Simulation summary

ωB97M-V//ωB97X-D3(BJ) predicts that the homogeneous gas-phase protolytic reaction between RhF6 and HI producing RhF5I and HF (remark: this method missed its lab check on transition metals' reaction enthalpies; spin-contaminated; a ground state's spin is unsure) has a ΔrH(298 K) of -192.3 kJ mol⁻¹, a ΔrG(100 °C, 1 bar) of -200.2 kJ mol⁻¹, a ΔrG(200 °C, 1 bar) of -201.9 kJ mol⁻¹, a ΔrG(300 °C, 1 bar) of -203.6 kJ mol⁻¹ and a ΔrG(400 °C, 1 bar) of -205.2 kJ mol⁻¹.

PW6B95-D3(BJ)//ωB97X-D3(BJ) gives the gas-phase formation of MoO2BrI and AlBrI2 from MoO2Br2 and AlI3 via ligand exchange (remark: not checked against measurements) a ΔrH(298 K) of -5.7 kJ mol⁻¹.

PBE0-D3(BJ) gives the gas-phase reaction Sb(NMe2)3 + H2O → Sb(NMe2)2(OH) + HNMe2 (remark: not checked against measurements) a ΔH_rxn at 298 K of -24.2 kJ mol⁻¹ and a ΔS of reaction at T = 298 K and p = 1 bar of 31 J/(mol K).

ωB97M-V//PBE0-D3(BJ) gives the gas-phase reaction Mo(NEtMe)4 → MoH(NEtMe)3 + MeN=CHMe (remark: not checked against measurements; a ground state's spin is unsure) a ΔH_rxn at 298 K of 151.6 kJ mol⁻¹, a reaction free energy at 298 K and 1 bar of 87 kJ mol⁻¹, a reaction free energy at 500 K and 1 bar of 41 kJ mol⁻¹ and a reaction free energy at 700 K and 1 bar of -5 kJ mol⁻¹.

ωB97M-V//ωB97X-D3(BJ) gives the gas-phase silylation RhCp(CO)2 + SiH4 → Rh(SiH3)(CO)2 + CpH (remark: not checked against measurements) a ΔrH(298 K) of 125.1 kJ mol⁻¹, a ΔrG(100 °C, 1 bar) of 109.9 kJ mol⁻¹, a ΔrG(200 °C, 1 bar) of 106.0 kJ mol⁻¹, a ΔrG(300 °C, 1 bar) of 102.1 kJ mol⁻¹ and a ΔrG(400 °C, 1 bar) of 98.3 kJ mol⁻¹.

ωB97M(2)//PBE0-D3(BJ) predicts that the gas-phase reaction SnMe3(OtBu) → SnMe3(OH) + Me2C=CH2 (remark: not checked against measurements) has a ΔH_rxn at 298 K of 63.0 kJ mol⁻¹.

rev-vdW-DF2//PBE0-D3(BJ) predicts that the gas-phase reaction WOCl → WO + Cl (remark: spin-orbit coupling is treated only roughly; a ground state's spin is unsure) has a ΔrH(298 K) of 437.5 kJ mol⁻¹.

r2SCAN-D4//ωB97X-D3(BJ) predicts that the gas-phase reaction SiCl3(CH2CH2CH3) + SiH3OSiOSiH3 → SiCl(OSiH3)2(SiCl2(CH2CH2CH3)) (second reactant: a molecular model of a twofold Si, which is a silylene; surface modeled: silica) (remark: not checked against measurements) has a ΔrH(298 K) of -161.7 kJ mol⁻¹.